When the isolated neutral Cd–La diatomic system (lowest unrestricted SCF solution located) is calculated with scalar-relativistic ωB97M-V (remark: unlike r2SCAN's), the N↑ − N↓ at 0.6 Å separation is 3, the N↑ − N↓ at 1 Å separation is 3, the N↑ − N↓ at 1.5 Å separation is 1, the N↑ − N↓ at 1.6 Å separation is 1 and the N↑ − N↓ at 1.8 Å separation is 1.
When an isolated pair of neutral Zr and Cd atoms (lowest electronic state found, spin-unrestricted) is calculated with scalar-relativistic ωB97M-V (remark: unlike r2SCAN's), the N↑ − N↓ at 0.5 Å separation is 4 and the N↑ − N↓ at 2.8 Å separation is 2.
When the isolated neutral Mg–Mn diatomic system (lowest unrestricted SCF solution located) is calculated with scalar-relativistic Hartree-Fock (remark: unlike r2SCAN's), the N↑ − N↓ at 0.3 Å separation is 3, the N↑ − N↓ at 0.35 Å separation is 3, the N↑ − N↓ at 0.9 Å separation is 3, the N↑ − N↓ at 1 Å separation is 3, the N↑ − N↓ at 1.1 Å separation is 3 and the N↑ − N↓ at 1.2 Å separation is 5.
We ran scalar-relativistic Hartree-Fock on the isolated neutral Cr–Lu diatomic system (lowest unrestricted SCF solution located) (remark: unlike r2SCAN's) and found that its N↑ − N↓ at 2.4 Å separation is 7.
We ran scalar-relativistic r²SCAN on the isolated neutral S–Rh diatomic system (lowest unrestricted SCF solution located) and found that its N↑ − N↓ at 0.7 Å separation is 1, its N↑ − N↓ at 0.8 Å separation is 1, its N↑ − N↓ at 0.9 Å separation is 3, its N↑ − N↓ at 1 Å separation is 3, its N↑ − N↓ at 1.1 Å separation is 3 and its N↑ − N↓ at 1.2 Å separation is 3.
We ran scalar-relativistic r²SCAN on the isolated neutral Ne–Ta diatomic system (lowest unrestricted SCF solution located) and found that its N↑ − N↓ at 2 Å separation is 3, its N↑ − N↓ at 2.2 Å separation is 3, its N↑ − N↓ at 2.4 Å separation is 3, its N↑ − N↓ at 2.6 Å separation is 3, its N↑ − N↓ at 2.8 Å separation is 3 and its N↑ − N↓ at 3 Å separation is 3.
We ran scalar-relativistic r²SCAN on the isolated neutral Ne–K diatomic system (lowest unrestricted SCF solution located) and found that its N↑ − N↓ at 0.125 Å separation is 1, its N↑ − N↓ at 0.15 Å separation is 1, its N↑ − N↓ at 0.2 Å separation is 1, its N↑ − N↓ at 0.25 Å separation is 1, its N↑ − N↓ at 0.3 Å separation is 1 and its N↑ − N↓ at 0.35 Å separation is 1.
When the isolated neutral Zr–Te diatomic system (lowest unrestricted SCF solution located) is calculated with scalar-relativistic r²SCAN (remark: spin-contaminated, so the true ground state's may differ), the N↑ − N↓ at 1.4 Å separation is 2.
When an isolated pair of neutral Tc and Ag atoms (lowest electronic state found, spin-unrestricted) is calculated with scalar-relativistic Hartree-Fock (remark: unlike r2SCAN's), the N↑ − N↓ at 0.6 Å separation is 4, the N↑ − N↓ at 0.7 Å separation is 4, the N↑ − N↓ at 0.8 Å separation is 4, the N↑ − N↓ at 1.8 Å separation is 6, the N↑ − N↓ at 2 Å separation is 6 and the N↑ − N↓ at 2.2 Å separation is 6.
When the isolated neutral O–Ta diatomic system (lowest unrestricted SCF solution located) is calculated with scalar-relativistic ωB97M-V (remark: unlike r2SCAN's), the N↑ − N↓ at 0.8 Å separation is 3.
We ran scalar-relativistic PBE0 on the isolated neutral Al–Sr diatomic system (lowest unrestricted SCF solution located) (remark: unlike r2SCAN's) and found that its N↑ − N↓ at 0.35 Å separation is 1.
We ran scalar-relativistic ωB97M-V on the isolated neutral Se–In diatomic system (lowest unrestricted SCF solution located) (remark: unlike r2SCAN's) and found that its N↑ − N↓ at 0.6 Å separation is 1.